Simulation summary

## MgZn2O3 (space group Imm2)
SevenNet-l3i5+D3(BJ) (machine-learned potential) results
atomic volume: 12 Å³/atom

## TiNb2MoN4 (space group P-6m2)
PET-MAD-S 1.6 (machine-learned potential) results
atomic volume: 10 Å³/atom

## triclinic Cu<sub>5</sub>As<sub>2</sub>O<sub>10</sub> (space group P-1, triclinic)
r2SCAN meta-GGA results
remark: doubtful
atomic volume: 12 Å³/atom

## monoclinic SnSSe (space group Cm, monoclinic)
PET-OMat-S+D3(BJ) (machine-learned potential) results
atomic volume: 24 Å³/atom